First-principles data

When cubic LiCaSb in F-43m, #216 is calculated with r2SCAN+rVV10, the bulk modulus is 40 GPa.

When monoclinic Na10TaGaP6 in Pc, #7 is calculated with r2SCAN meta-GGA, the shear modulus is 20 GPa and the Young's modulus is 50 GPa.

We ran r2SCAN meta-GGA on Fe2Zn in C2/m and found that its volume is 12 Å³ per atom.

When trigonal KCa7InSn6Te7O42 in P3, #143 is calculated with r2SCAN+rVV10, the volume is 14 Å³ per atom.

We ran optB86b-vdW on tetragonal Hf3Te2 in I4/mmm, #139 and found that its barrier to sliding is 8.30 meV/Å² and its barrier to sliding, at the harder gap if there are two is 8.30 meV/Å².

When triclinic MgFe5V6O24 in P-1, #2 (element: O, face: (2 1 2)) is calculated with r2SCAN+U, the energy of a vacancy of O in a face is -0.20 eV.

We ran r2SCAN meta-GGA on trigonal BaLa6Hf14N21 in P-3, #147 and found that its energy of formation is -1.8 eV per atom.

When V3Ga2N2 in P-6m2 is calculated with r2SCAN meta-GGA, the volume is 11 Å³ per atom.

When Be4ZrN4 in C2/c is calculated with r2SCAN meta-GGA, the energy of formation is -1.3 eV per atom.

We ran HSE06 hybrid DFT on orthorhombic RaHfTe3 in Pnma, #62 and found that its calculated band gap is 0.5 eV.

When η-Fe5Si3(0001) surface is calculated with learned potential, on a structure that it relaxed and DFT didn't, the adsorption energy of C by a learned potential, on a structure that it relaxed and DFT didn't is 2.34 eV, the adsorption energy of O by a learned potential, on a structure that it relaxed and DFT didn't is -0.58 eV and the adsorption energy of C less that of O by a learned potential, on a structure that it relaxed and DFT didn't is 2.92 eV.

We ran r2SCAN+rVV10 on tetragonal Zr15Ag2Hg2Sn(121) surface in P4_2/m, #84 and found that its surface energy is 2.1 J/m².

When a neutral N vacancy in Be3TaN3 in P-6m2 (N-rich) is calculated with r2SCAN meta-GGA, the defect formation energy is 4.5 eV.

We ran r2SCAN meta-GGA on orthorhombic Zn2RhO4 in Imma, #74 and found that its volume is 11 Å³ per atom.

We ran r2SCAN meta-GGA on monoclinic Ti2V2Mo6ZnGe3C8 in Cm, #8 and found that its shear modulus is 128 GPa and its Young's modulus is 323 GPa.

We ran r2SCAN+rVV10 on rhombohedral Tl3CaHgTa3O14 in R-3m, #166 and found that its calculated least direct gap is 1.19 eV.

We ran HSE06 hybrid DFT on tetragonal LiBaCuSiTe4 in I-4, #82 and found that its calculated band gap is 1.3 eV.

When the (111) surface of Th2CuAl in Amm2 is calculated with r2SCAN meta-GGA, the surface energy is 1.1 J/m².

We ran r2SCAN meta-GGA on rhombohedral Mn6Co13 in R-3, #148 and found that its energy of formation is -0.1 eV per atom.

We ran r2SCAN meta-GGA on CaCu5-type YCu5(11-21) surface and found that its work function is 3.9 eV.

We ran r2SCAN meta-GGA on trigonal Zr4Tl2C3(0001) surface in P-3m1, #164 and found that its surface energy is 0.5 J/m².

When trigonal ScHf3N4Te2 in P-3m1, #164 is calculated with r2SCAN meta-GGA, the bulk modulus is 128 GPa.

We ran r2SCAN meta-GGA on the (10-14) surface of BaAcS2 in R-3m and found that its work function is 1.6 eV.

We ran r2SCAN meta-GGA on X1-LSO and found that its bulk modulus is 124 GPa. Experiment gives Lu2SiO5 (C2/c) a bulk modulus of 135 GPa.